DFT results

1T-HfS2 in P-3m1, P on Hf's site
functional: HSE06
remark: this charge state isn't settled
nearest-neighbour P–S distance, charge state +1: 2.26 Å
distance of the P atom from the lattice site, charge +1: 0.00 Å
nearest-neighbour P–S distance, charge state -1: 2.40 Å
distance of the P atom from the lattice site, charge -1: 0.01 Å

the reaction BH* → B* + H* on Ir(211)
functional: RPBE//rev-vdW-DF2
remark: the saddle is mainly another motion than the bond's breaking
activation barrier relative to the adsorbed reactant: 0.27 eV